Computed values

| formula | symmetry | case | theory | remark | result |
|---|---|---|---|---|---|
| AlPtCu4 | F-43m | on the lattice of MgPtCu4 | r²SCAN | - | density of states within about 0.2 eV of the Fermi level 0.359 states/eV per atom; Drude plasma energy (mean over directions) 5.388 eV; resistivity times mean free path, ρλ (mean over directions) 11.47 10⁻¹⁶ Ω m² |
| PtAg3 | Pm-3m | +2% uniaxial strain along [001], other dimensions held | HISS | - | density of states within about 0.2 eV of the Fermi level 0.229 states/eV per atom; mean Fermi velocity 12.13 10⁵ m/s; energy relative to the unstrained cell 2.824 meV/atom; uniaxial stress, positive in tension 2.799 GPa |
| In4GaPSb4 | R3m | - | HSE06 | - | density of states within about 0.2 eV of the Fermi level 0.022 states/eV per atom |
| SrTiPt2Ga | I-4m2 | -1.5% biaxial strain in the (001) plane, other dimensions held | r2SCAN-L | - | density of states within about 0.2 eV of the Fermi level 0.983 states/eV per atom; energy relative to the unstrained cell 7.251 meV/atom; mean in-plane stress, positive in tension -3.400 GPa |
| Sn2SeTe | Pmmn | on the lattice of Pb2SeTe | GGA-PBEsol | - | density of states within about 0.2 eV of the Fermi level 0.142 states/eV per atom |
| ZrCuAl2 | P4/mmm | - | r²SCAN | - | density of states within about 0.2 eV of the Fermi level 0.370 states/eV per atom; mean Fermi velocity 5.856 10⁵ m/s; Drude plasma energy (mean over directions) 4.853 eV; Drude plasma energy (in the basal plane) 4.586 eV; Drude plasma energy (along c) 5.348 eV; resistivity times mean free path, ρλ (mean over directions) 14.38 10⁻¹⁶ Ω m² |
| Ti2RhZn | Fm-3m | - | GGA-PBEsol | - | density of states within about 0.2 eV of the Fermi level 1.071 states/eV per atom; mean Fermi velocity 2.471 10⁵ m/s; shear modulus (Hill average) 29.60 GPa; Young's modulus (Hill average) 83.75 GPa; elastic constant C11 191.4 GPa; elastic constant C12 149.7 GPa |
| HfTiCN | I41md | on the lattice of HfZrCN | HISS | - | density of states within about 0.2 eV of the Fermi level 0.238 states/eV per atom |
| Na2VI3F | Immm | - | GGA-PBEsol | - | density of states within about 0.2 eV of the Fermi level 0.356 states/eV per atom; spin polarisation near the Fermi level 100 %; shear modulus (Hill average) 10.53 GPa; Young's modulus (Hill average) 28.19 GPa; largest spin moment on one atom 2.239 μB; Poisson's ratio (Hill average) 0.338 |
| Ag2B | P-3m1 | - | r2SCAN+SOC | - | density of states within about 0.2 eV of the Fermi level 0.247 states/eV per atom |
| SbBP2 | P3m1 | - | GGA-PBEsol | - | density of states within about 0.2 eV of the Fermi level 0.327 states/eV per atom |
| MgVGe | P4/nmm | - | BLYP | - | density of states within about 0.2 eV of the Fermi level 0.610 states/eV per atom |
| MoWTi2Si4 | Pmm2 | - | HSE06 | - | density of states within about 0.2 eV of the Fermi level 0.380 states/eV per atom |
| Cu2SnTe3 | Imm2 | at 3 GPa | GGA-PBEsol | - | density of states within about 0.2 eV of the Fermi level 0.125 states/eV per atom |
| shandite-type Ni3In2Se2 | - | - | vdW-DF-cx | - | density of states within about 0.2 eV of the Fermi level 0.558 states/eV per atom |
| CaBiN | Pmmn | - | GGA-PBEsol | - | density of states within about 0.2 eV of the Fermi level 0.182 states/eV per atom |
| ScPt2Ga4 | R-3m | - | HSE06 | - | density of states within about 0.2 eV of the Fermi level 0.165 states/eV per atom |
| Lu3N2 | R-3m | - | r2SCAN+SOC | - | density of states within about 0.2 eV of the Fermi level 0.531 states/eV per atom |
| CaAg4P2 | Cmmm | -1.6% biaxial strain in the (001) plane | r2SCAN+D3(BJ)-ATM | - | density of states within about 0.2 eV of the Fermi level 0.226 states/eV per atom; energy relative to the unstrained cell 4.043 meV/atom; mean in-plane stress, positive in tension -2.320 GPa |
| HfZr2 | P6/mmm | -1.5% biaxial strain in the (0001) plane | rev-vdW-DF2 | - | density of states within about 0.2 eV of the Fermi level 0.718 states/eV per atom; mean Fermi velocity 4.157 10⁵ m/s; energy relative to the unstrained cell 7.548 meV/atom; mean in-plane stress, positive in tension -3.780 GPa |
| CsRbAuF6 | Cm | +3% biaxial strain in the (010) plane, other dimensions held | r²SCAN | doubtful: the average over energy may be far from the value at the Fermi level itself, and can even change the other way | density of states within about 0.2 eV of the Fermi level 0.603 states/eV per atom |
| FeSi | Pm-3m | at 6 GPa | TM | - | density of states within about 0.2 eV of the Fermi level 0.319 states/eV per atom; mean Fermi velocity 1.772 10⁵ m/s |
| TiCoCuAl | Pmm2 | - | r²SCAN | - | density of states within about 0.2 eV of the Fermi level 0.691 states/eV per atom; mean Fermi velocity 3.386 10⁵ m/s; Drude plasma energy (mean over directions) 4.241 eV; resistivity times mean free path, ρλ (mean over directions) 10.12 10⁻¹⁶ Ω m² |
| NbAl | Cmcm | - | HSE06 | - | density of states within about 0.2 eV of the Fermi level 0.232 states/eV per atom; mean Fermi velocity 5.601 10⁵ m/s |